{"formula": "Al2GaSb3", "sg": "I-4m2, No. 119", "case": "+0.5% [001] uniaxial strain", "xc": "DFT (PBEsol)", "lowest q = 0 optical phonon frequency ν_opt (minus sign if imaginary) [cm⁻¹]": 53.16}
{"formula": "BaMn2O3", "sg": "Cmmm, No. 65", "xc": "CHGNet 0.3.0 (machine-learned potential)", "remark": "doubtful: it relaxed to a cell whose proportions differ from the given one's by over 8%", "lowest q = 0 optical phonon frequency ν_opt (minus sign if imaginary) [cm⁻¹]": -88.83}
{"formula": "zinc-blende InAs", "sg": "F-43m", "case": "+2.25% biaxial strain in the (110) plane", "xc": "GFN1-xTB (tight binding)", "lowest q = 0 optical phonon frequency ν_opt (minus sign if imaginary) [cm⁻¹]": 216.0}
{"formula": "Al2Cs3NbSi3", "sg": "P-62m, No. 189", "xc": "PET-OMat-S (machine-learned potential)", "lowest q = 0 optical phonon frequency ν_opt (minus sign if imaginary) [cm⁻¹]": 51.67}
{"formula": "titanium monosilicide", "sg": "Cmmm, No. 65", "case": "uniaxial [001] strain of -3%, laterally clamped", "xc": "PET-OMAD-S (machine-learned potential)", "lowest q = 0 optical phonon frequency ν_opt (minus sign if imaginary) [cm⁻¹]": 209.8}
{"formula": "berndtite (tin disulfide)", "sg": "P-3m1, No. 164", "case": "uniaxial [1-100] strain of -3.6%, laterally clamped", "lab value": "unstrained SnS2 (P-3m1): electronic permittivity = 5.7 (along c, infrared reflectivity)", "xc": "PBE+D3(BJ)", "lowest q = 0 optical phonon frequency ν_opt (minus sign if imaginary) [cm⁻¹]": 200.7, "orientationally averaged electronic relative permittivity εr,∞": 8.223}
{"formula": "MgZn3O4", "sg": "I-42m", "case": "-3% biaxial strain in the (100) plane", "xc": "DFT (PBE)", "lowest q = 0 optical phonon frequency ν_opt (minus sign if imaginary) [cm⁻¹]": 136.3}
{"formula": "Ge6N8Sr", "sg": "Imm2, No. 44", "xc": "MACE-MPA-0 (machine-learned potential)", "lowest q = 0 optical phonon frequency ν_opt (minus sign if imaginary) [cm⁻¹]": 42.70}